First-principles data

At the optB88-vdW//r2SCAN+rVV10 level, (cyclopentadienyl)trimethoxohafnium adsorbed on a full inhibitor layer of acetic acid (bound by AcOH → C2H3O2* + ½ H2; 6.7 per nm²), less one molecule per cell, on clean (111) facet of Cu (slab cell with a surface area of 1.48 nm²) (remark: not checked against measurements) shows a molecular ΔE_ads (negative for binding) of -0.94 eV.
At the rev-vdW-DF2//r2SCAN+rVV10 level, tricarbonyl(trimethylenemethane)ruthenium adsorbed on a full inhibitor layer of (dimethylamino)dimethyl(3,3,3-trifluoropropyl)silane (bound by SiMe2(C2H4CF3)(NMe2) + H* → SiC5H10F3* + C2H7N; 2.1 per nm²), less one molecule per cell, on amorphous SiO2 with 4.1 OH/nm² (slab cell with a surface area of 1.45 nm²) (remark: not checked against measurements; one patch of a glass that a learned potential made; the slab has a lower form) shows a molecular ΔE_ads (negative for binding) of -0.60 eV.
According to HSE06-D3(BJ)//r2SCAN+rVV10, H2 adsorbed on β-Si3N4(0001) with 6.0 OH and 6.0 NH per nm², carrying the product of O-H* + RuCp2 → O-Ru(C5H5)* + CpH (slab cell with a surface area of 1.50 nm²) (remark: not checked against measurements; the slab has a lower form) has a molecular ΔE_ads (negative for binding) of -0.64 eV.
According to optB88-vdW//r2SCAN+rVV10, HfCl4 adsorbed on a full inhibitor layer of benzenethiol (bound by PhSH → C6H5S* + ½ H2; 1.9 per nm²), less one molecule per cell, on clean (0001) facet of Ru (slab cell with a surface area of 1.57 nm²) (remark: not checked against measurements) has a molecular ΔE_ads (negative for binding) of -2.58 eV.
According to r2SCAN+rVV10, tricarbonyl(cycloheptatriene)molybdenum adsorbed on a full inhibitor layer of aniline (bound by aniline → C6H6N* + ½ H2; 2.7 per nm²) on clean (110) facet of W (slab cell with a surface area of 1.48 nm²) (remark: not checked against measurements) has a molecular ΔE_ads (negative for binding) of -0.77 eV.
At the RPBE//r2SCAN+rVV10 level, (cyclopentadienyl)tris(dimethylamido)zirconium adsorbed on clean TiN(100) (slab cell with a surface area of 1.16 nm²) (remark: not checked against measurements; crowded by its periodic images) shows a molecular ΔE_ads (negative for binding) of 1.44 eV.
According to rev-vdW-DF2//r2SCAN+rVV10, trimethylindium adsorbed on a full inhibitor layer of butanethiol (bound by BuSH + OH* → C4H9S* + H2O; 3.3 per nm²) on amorphous HfO2 with 6.7 OH/nm² (slab cell with a surface area of 1.19 nm²) (remark: not checked against measurements; one patch of a glass that a learned potential made) has a molecular ΔE_ads (negative for binding) of -0.78 eV.
At the optB88-vdW//r2SCAN+rVV10 level, MoO2Cl2 adsorbed on a full inhibitor layer of butanal (bound by butanal → C4H7O* + ½ H2; 5.4 per nm²), less one molecule per cell, on clean (111) facet of Pt (slab cell with a surface area of 1.67 nm²) (remark: not checked against measurements; it binds more strongly between the inhibitors; the reference layer relaxed to a lower form) shows a molecular ΔE_ads (negative for binding) of -0.54 eV.